First-principles data

formula, space group, case, method, result
15R-ZnS, -, "under biaxial strain of -3% in the (0001) plane, other dimensions fixed", PET-OMAD-S (machine-learned potential), "energy relative to the unstrained cell 21.21 meV/atom; mean in-plane stress, positive in tension -6.255 GPa"
Ag-Cu-Ni-Sn compound AgCu4NiSn2, "Pm, no. 6", "under biaxial strain of +1.6% in the (010) plane, other dimensions fixed", MACE-MPA-0 (machine-learned potential), "energy relative to the unstrained cell 5.043 meV/atom; mean in-plane stress, positive in tension 3.187 GPa"
Mo-Re compound Mo2Re, "Fmmm, no. 69", +1% equibiaxial strain in (001), PET-OMat-S (machine-learned potential), "energy relative to the unstrained cell 3.971 meV/atom; mean in-plane stress, positive in tension 4.000 GPa"
cubic perovskite TiSrO3, -, -2.4% uniaxial deformation along [110], rigid-ion Morse (force field), "energy relative to the unstrained cell 5.830 meV/atom; uniaxial stress, positive in tension -6.549 GPa"
ZrTiO4, I-4m2, +2% biaxial strain in the (001) plane, PET-OMat-S (machine-learned potential), "energy relative to the unstrained cell 8.405 meV/atom; mean in-plane stress, positive in tension 5.122 GPa"
PbCl2 (lead chloride), -, "2D sheet, +4.5% equibiaxial in-plane strain", DFT-PBEsol, "energy relative to the unstrained cell 13.05 meV/atom; mean in-plane stress, positive in tension 0.898 N/m"
ordered Mg0.5Zn0.5O, "C2/m, no. 12", -2.4% uniaxial deformation along [100], DFT-PBEsol, "energy relative to the unstrained cell 5.016 meV/atom; uniaxial stress, positive in tension -6.502 GPa"
TaTi4C5 (tantalum titanium carbide), "R-3m, no. 166", -1.5% uniaxial deformation along [0001], PET-MAD-S 1.6 (machine-learned potential), "energy relative to the unstrained cell 2.827 meV/atom; uniaxial stress, positive in tension -5.663 GPa"
GaCsS2-mC16, -, -2.4% equibiaxial strain in (001), PET-OMAD-S (machine-learned potential), "energy relative to the unstrained cell 3.263 meV/atom; mean in-plane stress, positive in tension -0.767 GPa"
ordered AlP0.5As0.5, "P-4m2, no. 115", +5.4% shear deformation between [100] and [001], GFN1-xTB (tight binding), energy relative to the unstrained cell 8.484 meV/atom; shear stress 2.346 GPa
ScGe2SbTe5, "P3m1, no. 156", +2% equibiaxial strain in (0001), rev-vdW-DF2, "energy relative to the unstrained cell 5.750 meV/atom; mean in-plane stress, positive in tension 1.539 GPa"
WMo2Si6, C222, -0.75% biaxial strain in the (010) plane, SevenNet-0 (machine-learned potential), "energy relative to the unstrained cell 1.016 meV/atom; mean in-plane stress, positive in tension -1.588 GPa"
cubic SrF2, Fm-3m, +1% biaxial strain in the (110) plane, DFT-PBEsol, "energy relative to the unstrained cell 1.227 meV/atom; mean in-plane stress, positive in tension 1.206 GPa"
Ta3NbO10, Pm, +1% uniaxial strain along [001], DFT-PBE, "energy relative to the unstrained cell 0.927 meV/atom; uniaxial stress, positive in tension 2.299 GPa"
ZrHf2CN2, "Imm2, no. 44", -1% equibiaxial strain in (001), PET-OMAD-S (machine-learned potential), "energy relative to the unstrained cell 3.812 meV/atom; mean in-plane stress, positive in tension -5.280 GPa"
rhombohedral perovskite AlLaO3, -, "+2.25% uniaxial deformation along [11-20], cell otherwise fixed", MACE-MPA-0 (machine-learned potential), "energy relative to the unstrained cell 5.846 meV/atom; uniaxial stress, positive in tension 7.421 GPa"
ordered Ga1.5Al0.5O3, "Cm, no. 8", -3% equibiaxial strain in (001), DFT (LDA), "energy relative to the unstrained cell 16.87 meV/atom; mean in-plane stress, positive in tension -8.539 GPa"
ZrMo2O8 (zirconium molybdenum oxide), "P-3m1, no. 164", -1.5% equibiaxial strain in (0001), PBE+D3(BJ), "energy relative to the unstrained cell 2.269 meV/atom; mean in-plane stress, positive in tension -1.614 GPa"
Mo-Ru compound MoRu11, "R32, no. 155", -1% uniaxial deformation along [1-100], PET-OMAD-S (machine-learned potential), "energy relative to the unstrained cell 1.956 meV/atom; uniaxial stress, positive in tension -4.732 GPa"
wurtzite InSb, "P6_3mc, no. 186", +0.8% equibiaxial strain in (0001), MACE-MPA-0+D3(BJ) (machine-learned potential), "energy relative to the unstrained cell 1.261 meV/atom; mean in-plane stress, positive in tension 0.717 GPa"
Ti4CaSrBa2O12, "I4/mmm, no. 139", "under biaxial strain of +2% in the (110) plane, other dimensions fixed", PET-OMat-S (machine-learned potential), "energy relative to the unstrained cell 11.23 meV/atom; mean in-plane stress, positive in tension 6.811 GPa"
GaBNP, "P-6m2, no. 187", -2.4% equibiaxial strain in (0001), PBE+D3(BJ), "energy relative to the unstrained cell 33.30 meV/atom; mean in-plane stress, positive in tension -15.74 GPa"
Ba2TiPbO6 (barium titanium lead oxide), "Amm2, no. 38", -1.5% equibiaxial strain in (001), SevenNet-0 (machine-learned potential), "energy relative to the unstrained cell 4.777 meV/atom; mean in-plane stress, positive in tension -3.420 GPa"
Ta2O5 (tantalum oxide), "Cmmm, no. 65", +3% uniaxial deformation along [100], PET-OMAD-S (machine-learned potential), "energy relative to the unstrained cell 9.017 meV/atom; uniaxial stress, positive in tension 7.174 GPa"
Ti5C2N3, "R-3m, no. 166", -3% equibiaxial strain in (0001), GFN1-xTB (tight binding), "energy relative to the unstrained cell 23.87 meV/atom; mean in-plane stress, positive in tension -14.62 GPa"
SiS2, "P2_1/c, no. 14", +1.5% equibiaxial strain in (100), PBE+D3(BJ), "energy relative to the unstrained cell 1.932 meV/atom; mean in-plane stress, positive in tension 0.889 GPa"
rutile-type ZrO2, -, -0.5% equibiaxial strain in (001), MACE-MPA-0+D3(BJ) (machine-learned potential), "energy relative to the unstrained cell 0.640 meV/atom; mean in-plane stress, positive in tension -1.577 GPa"
Cu3VSeS3, R3m, +2.25% biaxial strain in the (0001) plane, DFT-PBEsol, "energy relative to the unstrained cell 4.182 meV/atom; mean in-plane stress, positive in tension 1.641 GPa"
Ga5AlAs6, C222, "+2% biaxial strain in the (001) plane, other dimensions held", GFN1-xTB (tight binding), "energy relative to the unstrained cell 6.995 meV/atom; mean in-plane stress, positive in tension 2.294 GPa"
monoclinic WZnO4, -, +0.5% equibiaxial strain in (001), MACE-MPA-0 (machine-learned potential), "energy relative to the unstrained cell 0.358 meV/atom; mean in-plane stress, positive in tension 0.972 GPa"
ScTaB2 (scandium tantalum boride), "Pmn2_1, no. 31", -0.75% equibiaxial strain in (010), PET-OMat-S (machine-learned potential), "energy relative to the unstrained cell 1.932 meV/atom; mean in-plane stress, positive in tension -3.511 GPa"
double perovskite WCa3O6, -, +1.6% equibiaxial strain in (001), SevenNet-l3i5 (machine-learned potential), "energy relative to the unstrained cell 4.867 meV/atom; mean in-plane stress, positive in tension 3.568 GPa"